First-principles data

Formula & Space group & Case & Theory & Theoretical max. energy gap near E$_{F}$ [eV] & Theoretical HOMO-LUMO energy gap ΔE$_{HL}$ [eV] \\
\hline
Sr$_{3}$TiO$_{5}$ & I4/mcm & - & EV93 & 3.438 & 3.438 \\
W$_{2}$Se$_{3}$Te & P1 & substitutional S impurity at the Se site (SSe) (site 5 of 6), 1 in 12 & r²SCAN+D3(BJ) & 1.005 & 1.005 \\